Computed values

The reaction [C2H3O2]* + Ru(EtCp)2 → EtCp* + [C2H3O2]Ru(EtCp) (Ru(EtCp)2 = bis(ethylcyclopentadienyl)ruthenium) at a full inhibitor layer of acetic acid (bound by AcOH + OH* → C2H3O2* + H2O; 0.7 per nm²) on methylated amorphous SiO2 with 2.8 × 10¹⁴ Si-CH3/cm² and 1.4 × 10¹⁴ OH/cm² (SiOCH model) (at a gas pressure of 10 Pa, in a 1.45 nm² simulation cell) was studied in transition-state theory on optB88-vdW//r²SCAN+rVV10 (remark: not checked against measurements; a higher saddle may lie on the way; from a constrained structure, not a true saddle; one patch of a glass that a learned potential made; the slab may have a lower form; with estimated vibrations), where its log10 of the net rate per site in s⁻¹ at 150 °C, ignoring competing reactions equals -26.2, its log10 of the net rate per site in s⁻¹ at 250 °C, ignoring competing reactions equals -21.2 and its log10 of the net rate per site in s⁻¹ at 350 °C, ignoring competing reactions equals -17.9.